DFT results

Crystal, Space group, Method, Remark, Width of the electrochemical stability window vs. Li [V]
Li₂BaCl₄, I422, r2SCAN0, the crystal is unstable, 4.03